Within PBEsol (partly with r2SCAN force constants) + T-matrix and Boltzmann transport, the Ni_i defect in m-zirconium dioxide (charge +2, no free-carrier scattering, 1e20 defects/cm³, averaged over directions) (remark: the same calculation in r2SCAN missed its lab check on dopants that give free carriers; the defect's scattering is probably a little low; the host's anharmonic force constants fit less well than usual) is found to have a kL (T = 200 K) of 14.2 W/(m·K), a kL (T = 400 K) of 7.21 W/(m·K) and a kL (T = 600 K) of 5.09 W/(m·K).